Computed values

Within DFT (PBE), Sr2ZrGeO6 (space group C2/m) is found to have a mean distance d_avg of the 6 nearest atoms from the Ge site of 1.929 Å.

monoclinic GeSe₂O₆ (space group P2₁/c, #14) was studied in DFT (PBE), where its mean distance d_avg of the 6 nearest atoms from the Ge site equals 1.922 Å.

monoclinic MnGeS₂ (space group C2/m, #12) was studied in DFT (PBE), where its mean distance d_avg of the 6 nearest atoms from the Ge site equals 2.714 Å.

Within rev-vdW-DF2, monoclinic GeWSe₄ (space group P2/m, #10) is found to have a mean distance d_avg of the 6 nearest atoms from the Ge site of 2.652 Å.